When the As_Si-Zn_Si complex in c-Si (charge 0, spin 1/2, about Cs symmetry, nucleus: Si with 1 Zn at 2.34 Å and 3 Si at 2.34 Å, 3.96 Å from the atom with the most spin) is calculated with HSE06 hybrid DFT (remark: rough, as it's sensitive to the k-mesh; the isotropic part lacks core polarization), the smallest-magnitude principal value of the ²⁹Si hyperfine tensor is 8.91 MHz, the median-magnitude eigenvalue of A(²⁹Si) is 11.8 MHz and the largest-magnitude principal value of the ²⁹Si hyperfine tensor is 12.4 MHz.
When a surface O atom (bonded to H and Al, and to Nb of the adsorbate; 0.5 Å below the adsorbate-free surface's top heavy atom) beside intact adsorbed NbCl5 on amorphous Al2O3 with 7.2 OH groups/nm² (surface coverage 0.90 nm⁻²) is calculated with PBEsol ΔSCF on r2SCAN+rVV10 geometries (remark: its lab check passed, but had no case like this; one small patch, and a learned potential made the glass; the surface is metastable, as it has a lower form), the binding energy E_b of the oxygen 1s level with respect to the vacuum level of the surface without adsorbates (calibrated to one measured line) is 537.30 eV and the O 1s relative binding energy (substrate line set to zero) is 1.26 eV.
When the reaction CH2C(CH)CH2* → CH2C(CH)CH* + H* on Ru/Si-terminated CsCl-type RuSi(110) is calculated with RPBE//rev-vdW-DF2 (remark: not checked against measurements), the reaction energy E_rxn, non-interacting separate adsorbates is 0.83 eV.
We ran a collision-limit estimate on ωB97M-V//PBE0-D3(BJ) on the gas-phase reaction Ta(NMe2) → Ta + NMe2 (remark: not checked against measurements; spin-orbit coupling is treated only roughly) and found that its maximum possible log10 k∞ at 200 °C, k∞ in s⁻¹ is -15.6, its maximum possible log10 k∞ at 300 °C, k∞ in s⁻¹ is -10.0 and its maximum possible log10 k∞ at 400 °C, k∞ in s⁻¹ is -6.1.
When the gas-phase reaction IrCp(CO)(NMe3) → IrCp(CO) + NMe3 is calculated with PBE0-D3(BJ), the Ir-N internuclear distance to the outgoing ligand in the undissociated reactant is 2.157 Å, the total Wiberg-Mayer bond order to the dissociating ligand is 0.39, the relaxed bond stiffness (inverse compliance) of the bond being cleaved is 163 N/m, the total Bader charge of the departing ligand in the reactant complex is 0.18 e and the vertical electronic dissociation energy (unrelaxed fragments) is 193 kJ mol⁻¹.
When CNH2* → NH2* + C* on Al/Ni-terminated NiAl(110) is calculated with optB88-vdW//rev-vdW-DF2 (remark: not checked against measurements), the reaction energy E_rxn, non-interacting separate adsorbates is -0.43 eV.
When the reaction CHCHCHC* → CCHCHC* + H* on Co(0001) is calculated with optB88-vdW//rev-vdW-DF2 (remark: not checked against measurements), the reaction energy E_rxn, non-interacting separate adsorbates is -0.07 eV.
When the reaction Mo((CH3)3CNH)((CH3)3CN)(NH3)* → Mo((CH3)3CN)2(NH3)* + H* on Mo/N-terminated β-Mo2N(001) is calculated with harmonic transition-state theory on optB88-vdW//rev-vdW-DF2 (remark: the same calculation in rev-vdW-DF2 missed its lab check on barriers; the program warned about an electronic state; the barrier may be too low, as DFT didn't follow the whole path), the base-10 logarithm of the forward reaction rate constant in s⁻¹ at 200 °C is 3.2, the base-10 logarithm of the forward reaction rate constant in s⁻¹ at 300 °C is 4.9, the base-10 logarithm of the forward reaction rate constant in s⁻¹ at 400 °C is 6.2 and the log10(k_rev/s⁻¹) at 300 °C, per site at unit coverages is 1.8.
When the reaction O-H* + Ru(tmm)(CO)3 → O-Ru(CO)3(tmm·H)* (Ru(tmm)(CO)3 = tricarbonyl(trimethylenemethane)ruthenium) at a full inhibitor layer of butanoic acid (bound by nPrCOOH + OH* → C4H7O2* + H2O; 3.4 per nm²), less one molecule per cell, on amorphous SiO2 with 4.1 OH/nm² (simulation cell cross-section 1.45 nm²) is calculated with r2SCAN+rVV10 (remark: not checked against measurements; one patch of a glass that a learned potential made; the slab has a lower form), the reaction energy to the adsorbed products, relative to the separated reactants is -0.73 eV.
When an O atom (bonded to 3 In at 2.05 to 2.15 Å) in In2O3 in the amorphous phase (melt-quench model no. 4, without defects) is calculated with r2SCAN with semicore states (remark: such values missed their lab check; a learned potential made the glass), the ¹⁷O NMR quadrupolar coupling parameter C_Q is 3.70 MHz.
We ran transition-state theory on ωB97M-V//r2SCAN+rVV10 on the reaction PH3(g) → PH2* + H* (dissociative adsorption) at the two atoms of one dimer (bare Ge and bare Ge) on otherwise H-passivated Si(001)-2×1 surface (periodic surface cell, 2.36 nm²) (remark: r2SCAN+rVV10 missed its lab check on barriers) and found that its log10 k (s⁻¹) for barrier crossing from the adsorbed state, 800 °C is 7.7 and its log10 k (s⁻¹) for barrier crossing from the adsorbed state, 1000 °C is 8.4.
When the gas-phase dissociative electron attachment e⁻ + Cu(nacnac)(NH3) → Cu(NH3) + nacnac⁻ (nacnac: N,N'-dimethyl-2,4-pentanediiminato) is calculated with r2SCAN-D4//ωB97X-D3(BJ) (remark: not checked against measurements), the thermochemical threshold at 0 K is 2.09 eV.
We ran rev-vdW-DF2//r2SCAN+rVV10 on the reaction O-H* + HfCp2Me2 → O-Hf(C5H5)Me2* + CpH (HfCp2Me2 = bis(cyclopentadienyl)dimethylhafnium) on amorphous HfO2 with 6.7 OH per nm² (1.19 nm² cell) (remark: r2SCAN+rVV10 missed its lab check on barriers; one patch of a glass that a learned potential made) and found that its E_a from the adsorbed state is 1.24 eV and its E_TS − E(separated reactants) is 0.23 eV.
When a Ga atom (bonded to 5 O; 3.91 Å from the defect) at an O vacancy (charge 0; the missing O was bonded to 1 In, 1 Ga and 1 Zn; nearest metals Ga at 1.4 Å, Zn at 2.0 Å, In at 2.0 Å, In at 3.3 Å and Zn at 3.4 Å) in In-Ga-Zn oxide (amorphous, 2:3:1 metal atomic ratio) is calculated with LAK on r2SCAN geometries (remark: such values missed their lab check; a learned potential made the glass), the NQCC C_Q for Ga-71 is -9.1 MHz.
When heavily aluminum-doped 4H-SiC (P6_3mc) with 1.56% carbon-site substitution (7.6×10²⁰ cm⁻³) (ordered array of neutral impurities on hexagonal (h) sites, 4 nearest-neighbor Si, pure host's r2SCAN lattice, local symmetry 3m, spin-orbit coupling neglected) is calculated with LAK on r2SCAN geometries (remark: not checked against measurements; another form is close in energy, and other methods may prefer it), the energy shift of the lowest minority-spin split CBM level relative to the undoped host is -0.134 eV, the spectral weight (SW) of the lowest-energy minority-spin level arising from CBM splitting is 29 %, the doping-induced energy shift of the second-lowest CBM sublevel, minority spin is 0.028 eV and the share of the conduction-band-edge spectral weight in its second-lowest split component (minority spin) is 66 %.
When the gas-phase dissociative electron attachment e⁻ + ScCl3(OMe2) → ScCl2(OMe2) + Cl⁻ is calculated with ωB97M-V//ωB97X-D3(BJ) (remark: not checked against measurements), the thermochemical threshold at 0 K is 1.57 eV.
We ran ωB97M-V//ωB97X-D3(BJ) on the gas-phase dissociative electron attachment e⁻ + Cu(acac)(CNMe) → Cu(CNMe)⁻ (as loosely held pieces) + acac (CNMe: methyl isocyanide, acac: acetylacetonato) (remark: not checked against measurements) and found that its thermochemical threshold at 0 K is 3.53 eV.
We ran DFT (PBEsol) on tetragonal (P42/nmc) Hf0.5Zr0.5O2 with Al on 6.25% of the cation sites, compensating vacancies on 1.56% of the O sites and uncompensated vacancies on 3.12% of the O sites (stress-free, one quasi-random Hf15Zr15Al2O61 cell) (remark: not checked against measurements) and found that its calculated electronic band gap (counting any defect levels) is 1.02 eV.
We ran PBEsol on r2SCAN geometries on Si migration by the vacancy mechanism in NiSi (Pnma) (self-diffusion, axes b < a < c) (remark: not checked against measurements; activation energies built on it missed their lab check) and found that its diffusion barrier along [010] is 1.57 eV and its E_m (3D), upper bound is 1.64 eV.
When an O atom (bonded to 1 In and 2 Ga; 3.68 Å from the defect) at interstitial H (charge +1; as a hydroxyl; nearest metals Zn at 2.4 Å, Ga at 2.5 Å, Zn at 2.7 Å, Zn at 3.3 Å and Zn at 3.3 Å) in amorphous InGaZnO4 of low density (4.75 g/cm³) is calculated with HSE06 on r2SCAN geometries (remark: such values missed their lab check; a learned potential made the glass; includes a lasting rearrangement of the glass), the ¹⁷O NMR quadrupolar coupling parameter C_Q is 6.32 MHz.
When fluorine incorporated in place of oxygen in an amorphous oxide of In, Ga and Zn in the atomic ratio 2:1:1 (O site originally coordinated by Zn (1.94 Å) and three In (2.12, 2.14, 2.19 Å), E_F at the CBM, referenced to ½F2 and ½O2) is calculated with HSE06 (relaxed in HSE06) (remark: a learned potential made the glass; not checked against measurements; one site in one model), the formation energy in charge state +1 is -0.61 eV.
We ran r2SCAN+rVV10 on C_Mo in 2H-MoS2 (P63/mmc, hexagonal) and found that its Bader charge on C for defect charge state q = -1 is -0.27 e and its Bader charge on C for defect charge state q = -2 is -0.27 e.
We ran ωB97M-V//ωB97X-D3(BJ) on the reaction SbO2F(g) + e⁻ → SbO2⁺(g) + F(g) + 2e⁻ (remark: not checked against measurements; unsure, as CCSD(T) disagrees; a ground state's spin is unsure) and found that its thermochemical threshold at 0 K is 13.60 eV.
When Mo deposition on an Mo(110) substrate by thermal ALD with sequential exposures to MoOCl3 and then Zn(C2H5)2 (doses: 10 Pa for 2 s then 100 Pa for 10 s, with 5 s purges) is calculated with a mean-field microkinetic model on r2SCAN+rVV10//rev-vdW-DF2 (worse than guessing on published processes) (remark: this model missed its lab check; no growth of Mo, with solid MoO2 favoured; that may be false, as this functional puts deposition too far uphill; a gap in growth may be false, as a full layer can jam in the model), the net growth per cycle (GPC) of Mo at 300 °C is 0.00 atoms/nm².